Computed values

Q: What does MACE-MPA-0 (machine-learned potential) give for a neutral Pd vacancy (5-fold site) in Pd5Sn7 (I4mm) (36-atom cell, Sn-rich)?
A: The defect formation energy is 0.11 eV.

Q: What does r2SCAN+D3(BJ)-ATM give for a neutral Ti-on-Sc antisite in LiScTi2O6 (Pmc21) (40-atom cell, from the pure elements)?
A: The defect formation energy is 2.24 eV.

Task: estimate the DFT-r2SCAN result for a neutral Ga vacancy (VGa) (site 1 of 6) in As2 Ga6 P3 Sb1 (Pm) (24-atom supercell, elemental reference states) (remark: doubtful).
Answer: defect formation energy 4.00 eV

Task: estimate the DFT-HSE06 result for a neutral Ga vacancy (VGa) (14-fold site) in Ga3 Rh4 Sc1 (R-3m) (32-atom supercell, elemental reference states) (remark: doubtful: it includes the strain energy of another functional's geometry).
Answer: defect formation energy 2.36 eV